DFT results

Formula & Space group & System & Method & Remark & Result & lab value \\
\hline
tetragonal K$_{16}$Hg$_5$Te$_8$ & P4/mmm, no. 123 & - & DFT (r2SCAN) & - & density 3.90 g cm⁻³; decomposition energy ΔE$_d$ (compound minus competing phases) 30 meV per atom; atomisation energy per atom 2.16 eV/atom & - \\
rhombohedral LiPtSc$_6$I$_{12}$(3$\bar{1}$$\bar{2}$1) surface & R$\bar{3}$, no. 148 & - & r²SCAN+rVV10 & may be polar & surface formation energy 0.27 J/m² & - \\
monoclinic RhCu$_9$Al$_8$ & P2/c, no. 13 & - & DFT (r2SCAN) & - & formation enthalpy -0.33 eV/atom & - \\
orthorhombic InGaAs$_2$ & Pna2$_1$, no. 33 & - & hybrid DFT (HSE06) & - & calculated smallest direct gap 0.90 eV & Ga0.5In0.5As (alloy, F-43m): band gap 0.72 eV (polycrystal, 300 K, direct, n = 5e16 to 2.5e18 cm-3, photoconductivity) \\
orthorhombic Li$_6$O$_2$Te(110) surface & Pnma, no. 62 & - & DFT (r2SCAN) & - & surface formation energy 0.70 J/m² & - \\
monoclinic IrSiP$_3$ & Pc, no. 7 & - & DFT (r2SCAN) & - & bulk modulus B$_0$ 163 GPa & - \\
rhombohedral CaCoSc$_2$SbI$_4$ & R3m, no. 160 & - & r²SCAN+rVV10 & - & formation enthalpy -1.30 eV/atom & - \\
GdYFeSc3O6(O2)3 & P1 & - & DFT (r2SCAN) & the magnetic order is undecided & maximum local magnetic moment 6.83 μ_B; spontaneous magnetization 0.12 T; energy change from FM to the most stable non-FM ordering -3 meV per magnetic atom & - \\
rhombohedral Ac$_4$Be$_3$O$_9$ & R32, no. 155 & - & DFT (r2SCAN) & - & stabilisation energy of the self-trapped hole relative to the delocalised hole 1.39 eV; position of the hole polaron level relative to the valence band edge 2.15 eV; energy level above the VBM of a hole self-trapped on O 2.15 eV & - \\
monoclinic Cu$_2$CdSiS$_4$(010) surface & Pc, no. 7 & - & DFT (r2SCAN) & - & surface formation energy 0.37 J/m² & - \\
Ag₇MgAl₇RuF₃₂ & P1, no. 1 & - & hybrid DFT (HSE06) & - & HSE06 integrated intensity of the strongest infrared band 1480 km/mol per formula unit; total IR intensity per unit volume (HSE06) 23.46 km/mol per Å³; fraction of the total IR intensity in the strongest line (HSE06) 10 %; ω$_{max}$(Γ) in HSE06 without LO-TO splitting 707 1/cm & - \\
orthorhombic SrCu$_2$Si(102) surface & Pmmn, no. 59 & - & DFT (r2SCAN) & - & surface formation energy 1.01 J/m² & - \\
TaMoO5 & C2/m & ion: H, by: interstitial, directions: 1 & r²SCAN+U (on a learned potential's structures, which DFT didn't relax again where its forces were small, with any size correction from that potential's own relaxations) & - & diffusion barrier of interstitial hydrogen along the most favourable path 0.24 eV & - \\
Y3Cu4Si4 & Pmmn & - & DFT (r2SCAN) & - & volume 17.2 Å³/atom & - \\
orthorhombic Mn$_3$PtB$_4$ & Pmmm, no. 47 & - & DFT (r2SCAN) & - & calculated band gap 0.00 eV & - \\
trigonal NiCuAl$_3$ & P3m1, no. 156 & - & DFT (r2SCAN) & - & formation enthalpy -0.46 eV/atom & - \\
Sc5BiSb4 & I4/m & - & r²SCAN+rVV10 & - & formation enthalpy -1.07 eV/atom & - \\
tetragonal LiBeVO$_4$ & I$\bar{4}$, no. 82 & - & r²SCAN+U & - & volume 11.0 Å³/atom & - \\
rhombohedral Ni$_3$Ga$_3$Ge$_2$ & R3m, no. 160 & - & DFT (r2SCAN) & - & bulk modulus B$_0$ 129 GPa & - \\
cubic CsBeVO$_4$ & F$\bar{4}$3m, no. 216 & - & DFT (r2SCAN) & - & net magnetic moment μ 0.00 μB/atom & - \\
Cd15Zn16AlPTe31 & Cm & - & DFT (r2SCAN) & - & net magnetic moment μ 0.00 μB/atom & - \\
Mg3AsP & P3m1 & - & DFT (r2SCAN) & - & formation enthalpy -0.77 eV/atom & - \\
monoclinic LiMgAlNb$_6$O$_{11}$(001) surface & P2$_1$/m, no. 11 & - & DFT (r2SCAN) & may be polar & surface formation energy 1.55 J/m² & - \\
Ta3SnB & Cmcm & - & DFT (r2SCAN) & - & formation enthalpy -0.26 eV/atom & - \\
rhombohedral PbBi$_8$Sc$_7$Te$_{24}$ & R3m, no. 160 & - & r²SCAN+rVV10 & - & bulk modulus B$_0$ 30 GPa & - \\
orthorhombic CdAlSbTe & Pmn2$_1$, no. 31 & H$_{i}$ & r²SCAN+rVV10, against HSE06's band edges & - & donor CTL below the CB minimum 0.99 eV; energy of the defect's acceptor level (E$_{VBM}$ = 0) 0.85 eV; deepest defect energy level (above the VBM or below the CBM, whichever is closer) 0.85 eV; ΔE$_{form}$(H_i, q = +1) at the VBM 1.00 eV & - \\
Co2AuGe4 & R-3m & - & DFT (r2SCAN) & - & volume 15.4 Å³/atom & - \\
rhombohedral Li$_2$PbTeO$_6$ & R3, no. 146 & - & hybrid DFT (HSE06) & - & calculated band gap 2.54 eV & - \\
rhombohedral Hf$_4$TiN$_5$(10$\bar{1}$10) surface & R$\bar{3}$m, no. 166 & - & DFT (r2SCAN) & on (1 0 −1 10), with the saddle 0.55 eV below the gas & r2SCAN H$_2$O(g) dissociative chemisorption barrier 0.00 eV & - \\
orthorhombic Sc$_6$HfZr$_2$(106) surface & Amm2, no. 38 & - & DFT (PBEsol) & - & surface formation energy 1.51 J/m² & - \\
Cr3(BO3)2 & Pnnm & - & hybrid DFT (HSE06) & - & calculated smallest direct gap 3.74 eV; density 4.05 g cm⁻³; decomposition energy ΔE$_d$ (compound minus competing phases) 83 meV per atom & - \\
triclinic Zr$_3$GeO$_7$ & P$\bar{1}$, no. 2 & - & r²SCANh & - & volume 12.2 Å³/atom & - \\